Calculated properties

DFT-r2SCAN predicts that RbOCN in Ima2, #46 has an electron effective mass of 0.57 m_e.
DFT-r2SCAN gives LaIr₂O₆ in P3̄1m, #162 an electron effective mass of 5.30 m_e.
DFT-r2SCAN predicts that Pm6ReO12 in R-3 has an electron effective mass of 7.80 m_e.
DFT-r2SCAN gives Zn₄MnSe₄S in Imm2, #44 an electron effective mass of 0.20 m_e.
DFT-r2SCAN gives PdSnS in P2₁3, #198 an electron effective mass of 1.20 m_e.
DFT-r2SCAN gives Ra₄NpN₅ in I4, #79 an electron effective mass of 4.90 m_e.
DFT-r2SCAN gives NaSn4(PO4)3 in R3c an electron effective mass of 2.30 m_e.
r²SCAN+rVV10 predicts that HgO₂ in C2/m, #12 has an electron effective mass of 0.60 m_e.
r²SCAN+rVV10 predicts that RbSr₂PuBr₈ in P2/m, #10 has an electron effective mass of 39.00 m_e.
DFT-r2SCAN gives AgCu₂F₆ in P2₁/c, #14 an electron effective mass of 11.00 m_e.
r²SCAN+rVV10 gives PbY2Br2 in R-3m an electron effective mass of 0.38 m_e.
r²SCAN+rVV10 gives RbLi2CuSe2 in I4/mmm an electron effective mass of 0.40 m_e.
r²SCAN+U gives BaSr₃Mo₄O₁₂ in P4/nmm, #129 an electron effective mass of 4.20 m_e.
DFT-r2SCAN predicts that PaIO₆ in R3̄, #148 has an electron effective mass of 3.00 m_e.
r²SCAN+rVV10 gives SrPb3Br8 in R-3m an electron effective mass of 0.72 m_e.
r²SCAN+rVV10 predicts that C27H27NO4 in P1 has an electron effective mass of 6.40 m_e.